Calculated properties

- H-terminated Si(110) (one H per surface Si atom), etch step (*Si)Si(OH)3 + H2O(g) + H2O(g) → *SiH + H2O(g) + Si(OH)4(g) (H2O breaking the last Si-Si back bond, with a second H2O as the proton's relay; once the site has reacted with 2 H2O), A_cell = 1.25 nm²: HSE06-D3(BJ)//r2SCAN+rVV10 with a CCSD(T) cluster correction (remark: not checked against measurements) co-adsorption energy of both molecules before reaction (negative if bound) -0.90 eV
- a-SiO2 surface, OH coverage 4.1 nm⁻², etch step (*O)2Si(OH)2 + HF(g) + NH3(g) → (*O)2SiF(OH) + H2O(g) + NH3(g) (HF replacing OH, with NH3 as the proton's relay), starting geometry around one Si atom: Si-O bonds of 1.60, 1.63, 1.64 and 1.64 Å, in a cell of 1.45 nm²: HSE06-D3(BJ)//r2SCAN+rVV10 (remark: not checked against measurements; a proton is already shared or passed in the adsorbed state; one patch of a glass that a learned potential made; one site of one small amorphous model; the surface is metastable, as it has a lower form) co-adsorption energy of both molecules before reaction (negative if bound) -1.76 eV
- (10-10) face of beta-Si3N4 carrying 4.5 NH2 and 4.5 NH groups per square nanometer, etch step (*N)3SiF + HF(g) + NH3(g) → (*N)2SiF2 + *NH + NH3(g) (HF breaking the Si-N back bond, with NH3 as the proton's relay), A_cell = 1.32 nm²: rev-vdW-DF2//r2SCAN+rVV10 (remark: not checked against measurements) co-adsorption energy of both molecules before reaction (negative if bound) -1.43 eV, reaction energy (from the separated reactants to the separated products) -0.30 eV, reaction energy (from the separated reactants to the separated products, at the best site found) -0.61 eV, reaction energy (from the separated reactants to the adsorbed products, before desorption) -0.73 eV